HSE gives FeMnSrAs2 (I-4m2) a computed minimum direct band gap of 0.71 eV.